{"compound": "clean adatom-covered Ge(111)-(2×2) surface", "system": "reaction Si2H6(g) → Si2H5* + H* (dissociative adsorption; Si2H5 goes to the Ge rest atom and H to the Ge adatom) at an adatom and the nearest rest atom (bare Ge and bare Ge), in-plane supercell area 1.66 nm²", "method": "RPBE//r²SCAN+rVV10", "remark": "r2SCAN+rVV10 missed its lab check on barriers; a lower path may exist", "forward reaction barrier from the adsorbed state [eV]": 0.85, "ΔE‡ measured from the infinitely separated reactants [eV]": 1.05, "activation energy of the reverse reaction [eV]": 1.25, "ΔE‡_overall, largest rise from any state to a subsequent one [eV]": 1.05}